Task: estimate the PBEsol result for Hf₀.₅Zr₀.₅O₂ (Pca2₁) doped with Ti at 12.5% of the cation sublattice ((001)-oriented film, ε = -2% (biaxial), one Hf₁₄Zr₁₄Ti₄O₆₄ special quasirandom structure, monodomain, x1 along the long cell axis, x3 along P referenced to fluorite) (remark: not checked against measurements).
Answer: elastic constant C11 429 GPa, elastic constant C22 387 GPa, elastic constant C33 397 GPa, elastic constant C23 145 GPa, elastic constant C13 129 GPa and elastic constant C12 186 GPa